O-covered InP(110) at a coverage of 24.5 O atoms/nm², starting from the clean surface (1.47 nm² cell) was studied in r2SCAN+rVV10 (remark: a rebuilt layer, which a real surface needn't reach; from a provisional projection), where its mean O-In ICOHP (added O bonded to 1 In and 1 P) equals -4.49 eV, its mean O-In bond order ICOBI (added O bonded to 1 In and 1 P) equals 0.53, its mean O-P ICOHP (added O bonded to 1 In and 1 P) equals -11.35 eV and its mean O-P bond order ICOBI (added O bonded to 1 In and 1 P) equals 0.92.